Calculated properties

Pb0.633Cr0.367Te (#225), random substitutional alloy by r2SCAN+rVV10 → mean absolute spin magnetic moment within Cr atomic spheres 3.83 μ_B, mean absolute spin magnetic moment within Te atomic spheres 0.09 μ_B
CaSr3IrO6 (#167), random substitutional alloy by DFT (r2SCAN) → mean absolute spin magnetic moment within Ir atomic spheres 0.46 μ_B, mean absolute spin magnetic moment within O atomic spheres 0.05 μ_B
Sr0.25Ba0.75Gd2O4 (#62), random substitutional alloy by DFT (r2SCAN) → mean absolute spin magnetic moment within Gd atomic spheres 6.85 μ_B
Co2MnGa0.25Sb0.75 (#225), random substitutional alloy by DFT (r2SCAN) → mean absolute spin magnetic moment within Co atomic spheres 1.16 μ_B, mean absolute spin magnetic moment within Mn atomic spheres 3.42 μ_B, mean absolute spin magnetic moment within Ga atomic spheres 0.07 μ_B
Ni0.233Fe0.767Al (#221), random substitutional alloy by DFT (r2SCAN) (remark: The cell didn't keep the structure that is given, since it was strained by 5%, so its values are those of a distorted form) → mean absolute spin magnetic moment within Fe atomic spheres 2.09 μ_B
Ni0.25Fe0.75Ta2O6 (#136), random substitutional alloy by r2SCAN+U → mean absolute spin magnetic moment within Fe atomic spheres 3.48 μ_B, mean absolute spin magnetic moment within Ni atomic spheres 1.72 μ_B
Ta2V0.75Fe0.25O6 (#136), random substitutional alloy by r2SCAN+U → mean absolute spin magnetic moment within V atomic spheres 2.15 μ_B, mean absolute spin magnetic moment within Fe atomic spheres 3.48 μ_B
Lu2RuSnO7 (#227), random substitutional alloy by DFT (r2SCAN) → mean absolute spin magnetic moment within Ru atomic spheres 1.21 μ_B
Fe1.5Rh0.5MnAl (#107), random substitutional alloy by DFT (r2SCAN) → mean absolute spin magnetic moment within Fe atomic spheres 2.61 μ_B, mean absolute spin magnetic moment within Rh atomic spheres 0.07 μ_B, mean absolute spin magnetic moment within Mn atomic spheres 3.47 μ_B
Ni0.938Cr0.062O (Fm-3m), random alloy by r2SCAN+U → mean absolute spin magnetic moment within Ni atomic spheres 1.65 μ_B, mean absolute spin magnetic moment within Cr atomic spheres 3.07 μ_B
Ta2.5V2.5Ge3 (#140), random substitutional alloy by DFT (r2SCAN) → mean absolute spin magnetic moment within Ta atomic spheres 0.05 μ_B, mean absolute spin magnetic moment within V atomic spheres 0.73 μ_B
Nb0.75Mo0.25Pt (Pmma), random alloy by DFT (r2SCAN) → mean absolute spin magnetic moment within Nb atomic spheres 0.06 μ_B